HSE06 on r2SCAN geometries predicts that a Ga atom (bonded to 4 O; 3.13 Å from the defect) at an O vacancy holding one H (charge -1; as H on metal; the missing O was bonded to 1 In, 1 Ga and 1 Zn; nearest metals In at 1.7 Å, Ga at 1.8 Å, Ga at 2.7 Å, Ga at 3.1 Å and In at 3.7 Å) in amorphous In-Ga-Zn oxide (In:Ga:Zn = 3:2:1) (remark: such values missed their lab check; a learned potential made the glass; metals trap two of the electrons, and in HSE06 such forms are almost never as stable as charge +1; includes a lasting rearrangement of the glass) has a C_Q(⁷¹Ga) of 19.4 MHz.
DLPNO-CCSD(T)/CBS//B3LYP-D4 plus ωB97M-V/SMD solvation gives S(O)2(OH)(OOH) + GeH2(OH)(GeH3) → H2SO4 + GeH2(OH)(OGeH3) (in water) (1 M undissociated species in pure water, implicit solvent only) (remark: checked against only a few measurements) a Gibbs free energy change for the reaction at 25 °C of -397.9 kJ mol⁻¹.
HSE06 (partly with r2SCAN force constants) + T-matrix and Boltzmann transport predicts that the Be_C defect in C (space group Fd-3m, #227) (charge state +1, 3 unpaired electrons, free-carrier scattering neglected, defect concentration 1 × 10²⁰ cm⁻³) (remark: the same calculation in r2SCAN missed its lab check on dopants that give free carriers; leaves out scattering by the defect's spin or reorientation; from a small supercell, whose images affect the defect strongly) has a drop in κ_lat at T = 300 K of 63 % and a defect-induced thermal resistivity at 300 K of 0.64 m K/kW.
r2SCAN with a full core hole predicts that an O atom (neighbours Ga at 1.88 Å (which has 5 O), Zn at 1.91 Å (4 O), Zn at 1.98 Å (5 O), Zn at 2.34 Å (5 O)) in amorphous Ga-Zn-O with Ga:Zn = 1:1 (pristine, quenched model 4, 1 eV broadening, energies calibrated against the measured ZnO peak) (remark: not checked against measurements; a learned potential made the glass) has an O K-edge absorption intensity at the top of peak 1 of 3 (as a cross section) of 1.14 Mb, an oxygen K-edge photoabsorption cross section at peak 2 of 3 of 0.86 Mb and an O K-edge XAS peak height (absolute cross section, 3rd of 3 peaks) of 0.47 Mb.
PBEsol on rescaled r2SCAN geometries gives cleavage on the (110) plane of NiSi (space group Pnma) (MnP-type structure, axes b < a < c, a corrugated cut whose sides interlock by 0.40 Å, with Si outermost on both sides) (remark: not checked against measurements) a work of cleavage into two relaxed (1×1) surfaces of 4.13 J m⁻².
HSE06 at r2SCAN's lattice predicts that O on F's site next to Y on Ca's site in CaF2 (space group Fm-3m) (charge 0, C3v symmetry) has an O-Y bond distance at the defect site of 2.091 Å.
r2SCAN with HSE06 band edges predicts that the Zr_La defect in rhombohedral AlLaO3 (space group R-3c, #167) (optimal growth conditions for doping, Zr at -0.87 eV and La at -2 eV on a chemical-potential scale where the pure elements are 0) (remark: not checked against measurements) has a ΔEf(q = +1) with the Fermi energy at the VBM of -2.10 eV, a ΔEf(q = 0) with the Fermi energy at the VBM of 2.35 eV, a ΔEf(q = -1) with the Fermi energy at the VBM of 7.64 eV and a formation energy with the Fermi level at midgap of 0.56 eV.
DFT (LDA) predicts that a perovskite SrTiO3/CaTiO3 (110) superlattice (3 and 1 cation planes in turn, stress-free, space group Pnc2, pseudocubic axes a ≤ b) (remark: not checked against measurements; the cell is polar, so this may be a frozen ferroelectric's response; omits the quantum motion that keeps real SrTiO3 non-polar) has a P_ion (formal charges) of 14.1 μC/cm².
HISS predicts that the P_Se defect in 2H-WSe2 (total magnetic moment 1 μB for q = 0 and 0 μB for q = -1) (remark: such values missed their lab check) has an effective phonon frequency ħΩ for charge state 0 in the 0/-1 configuration coordinate diagram of 14 meV, a Franck–Condon relaxation energy in charge state -1 after a vertical transition from charge state 0 of 0.04 eV, a Huang–Rhys factor for lattice relaxation after the charge-state change 0 → -1, evaluated in charge state -1 of 2.2, an effective phonon frequency ħΩ for charge state -1 in the 0/-1 configuration coordinate diagram of 19 meV and an emission FWHM at 0 K for electron capture in charge state 0 of 0.08 eV.
optB88-vdW//rev-vdW-DF2 gives the reaction CH3OH* → CH3* + OH* on Ru(0001) precovered with 2.0 CH2CHCHCH2 per nm² (1.02 nm² cell) (remark: the same calculation in rev-vdW-DF2 missed its lab check on clean surfaces' barriers; a structure isn't fully relaxed; a lower path, on which other bonds change too, may exist) an ETS − EIS, with the adsorbed reactant as initial state of 1.24 eV, an activation barrier for the back reaction starting from separately adsorbed products of 1.98 eV and a transition-state level on the energy profile, with the gas-phase reactant as zero of 0.61 eV.
DFT-r2SCAN gives Bi on Cu sites at the Σ9 (221)[1-10] STGB in fcc Cu (one Bi atom per 0.39 nm² of GB area, tension normal to the GB at 0 K, lateral lattice parameters fixed, 80-site bicrystal, minimum width 5.1 Å, GB spacing 12 Å, strain relative to the length of the clean bicrystal) (remark: not fully relaxed) a maximum void radius under 21% tensile strain, atomic radii not subtracted of 3.7 Å and a largest in-plane relative displacement of adjacent atoms at 21% strain of 4.1 Å.
r2SCAN+rVV10 on rescaled r2SCAN geometries gives oxygen trapped by the zirconium vacancy in ZrSi2 (space group Cmcm, #63) (O coordinated by 2 Si, vacancy formation energy included, O from H2O releasing H2, removed Zr referenced to elemental Zr) (remark: not checked against measurements) an energy of solution ΔE_sol (ZPE not included) of 4.01 eV and a heat of solution with the ZPE correction calculated in r2SCAN of 3.79 eV.
rev-vdW-DF2 gives I_ad on the Si-terminated TaSi2(10-12) slab already bearing 7.9 CH3O adsorbates per nm² (supercell area of 1.53 nm²) (remark: the surface itself rearranges; the layer rearranges into a lower form than its reference; the layer has a lower arrangement that the search missed; the search may have missed a lower arrangement of the layer; may include a further rebuilding of the surface) a d(I_ads–Si_surf), shortest of 2.99 Å and a d(I_ads–Ta_surf), shortest of 3.03 Å.
binary-encounter-Bethe (BEB) theory on G0W0 levels//ωB97X-D3(BJ) gives gaseous InS (name: indium monosulfide) (remark: this method missed its lab check) a maximum total ionisation cross section by electron impact of 9.26 Å².
rev-vdW-DF2 predicts that an ordered monolayer of the phosphonic acid C8H19O3P (R-PO(OH)2 → RPO3H* + H*, R = octyl, H* on a surface anion) on alpha-phase Al2O3 with a clean exposed (1-102) plane (remark: not checked against measurements; a small difference, which magnifies errors; at one density or more, protons moved, so the layer isn't quite the equation's product) has a ΔE per added molecule (2.74 → 4.11 molecules/nm², ΔE < 0 favorable) of -4.6 eV.
r2SCAN ΔSCF on r2SCAN+rVV10 geometries predicts that an O atom (bonded to C; O-C 1.15 Å; one of 2 alike) of intact adsorbed Mo(CO)6 on clean C54-TiSi2(001) (θ = 0.64 nm⁻²) (remark: not checked against measurements; the thin slab distorts; the surface is metastable, as it has a lower form; at best metastable, as a reacted form is lower) has an initial-state part of the O 1s shift (relative to O bonded to C in gaseous hexacarbonylmolybdenum, after adding the adsorbate-free surface's work function) of -1.19 eV.
r2SCAN ΔSCF gives a Ga atom (neighbours O at 1.93, 1.97, 1.98 and 2.00 Å; H at 1.62 Å; nearest metal Ga at 2.99 Å; 1.62 Å from the defect) at an O vacancy with one H 3.2 Å away (charge -1; as H on metal; the missing O was bonded to 3 Ga; the metals nearest to the vacant site are Ga at 1.6 Å, In at 1.8 Å, Ga at 2.1 Å, Ga at 3.1 Å and Ga at 3.4 Å) in amorphous In-Ga-O with In:Ga = 1:5 (remark: not checked against measurements; a learned potential made the glass; metals trap two of the electrons, and in HSE06 such forms are almost never as stable as charge +1; without the cell's charged background, about 0.2 eV higher per unit of positive charge) a core-electron binding energy shift ΔCEBE of Ga 2p from the Ga mean in the defect-free film of 0.11 eV.
RPBE on r2SCAN geometries gives vacancy-mediated indium diffusion in Ni2Si (space group Pnma, #62) (Ni sublattice, paired with V_Ni, lattice parameters b < a < c) (remark: not checked against measurements; activation energies built on it missed their lab check) a migration energy along [100] of 1.24 eV, an upper estimate of the hopping barrier for two-dimensional migration within the (001) plane of 1.26 eV, an upper bound on the barrier to 3D long-range migration, Em of 1.52 eV and a maximum saddle-point energy of the dopant-moving jumps, with the lowest dopant–vacancy pair as zero of 0.96 eV.
harmonic transition-state theory on r2SCAN+rVV10//rev-vdW-DF2 gives the reaction ZrCpCl3* → Zr(cyclo[CCHCHCHCH])Cl3* + H* on Al-terminated D023-ZrAl3(110) (remark: the same calculation in rev-vdW-DF2 missed its lab check on barriers; further bonds break past the saddle) a log10(k1/s⁻¹), forward step, T = 200 °C of 4.4, a log10(k1/s⁻¹), forward step, T = 300 °C of 5.8, a log10(k1/s⁻¹), forward step, T = 400 °C of 6.8, a base-10 logarithm of the per-site reverse rate constant in s⁻¹ at 300 °C and unit coverages of 2.7 and a log10 of the probability of reaction per surface impingement from the gas at 300 °C of 0.0.
ωB97X-D3(BJ) gives the vapor-phase conversion of ScBr3 and SiH(CH3)3 into ScHBr2 and SiBr(CH3)3 by exchange of ligands a d(Sc-Br) for the reacting bond of reactant 1 of 2.41 Å, a Mayer bond order (MBO) of the reactive Sc–Br bond in the first reactant of 1.12, a Hirshfeld charge q_Sc in reactant 1 of 0.59 e, a Si–H interatomic distance for the bond undergoing reaction in the second reactant of 1.49 Å, a Si-H Mayer BO (reacting bond, reactant 2) of 0.94 and a silicon partial charge in reactant 2 (Hirshfeld scheme) of 0.36 e.
ωB97M-V/SMD//B3LYP-D4 with no outer waters gives the [Hg(C5H7O2)(H2O)3]⁺ cation in water (roughly seesaw, singlet, ligand bound by 1 C; ligand, in any protonation state: acetylacetonate) an IAO partial charge of Hg of 1.32 e, an intrinsic atomic orbital charge on the acetylacetonate ligand of -0.52 e, an average net charge per water ligand from IAO population analysis of 0.07 e and a maximum hydrogen IAO charge of 0.448 e.
HSE06//r2SCAN+rVV10 gives a single yttrium adatom on a bare GaN(10-10) surface (remark: the same calculation in r2SCAN+rVV10 missed its lab check on barriers; the adatom is metastable, as it's lower once it enters or rearranges the surface) a lowest-barrier direction's hop activation energy of 0.848 eV and an Ea for hopping along the second-fastest diffusion direction of 2.968 eV.
PBEsol ΔSCF on r2SCAN+rVV10 geometries predicts that a Cl atom (bonded to Si, and to Zn of the surface) of intact adsorbed SiH2Cl2 on hydroxylated (0001) slab of wurtzite ZnO (bridging OH: 5.6 nm⁻²) (θ = 0.92 nm⁻²) (remark: not checked against measurements; the slab has an unscreened polarization field; at best metastable, as a reacted form is lower; a bond of the surface opens) has a ΔBE(Cl 2p3/2) vs. Cl bonded to Si in SiH2Cl2(g) of -3.41 eV.
r2SCAN+rVV10 predicts that Ru_3 on single-layer MoTe2 (remark: this method missed its lab check; reactions weren't searched for, so a lower one may exist) has an energy of the surface-bond-breaking configuration relative to the lowest-energy intact configuration of -6.34 eV.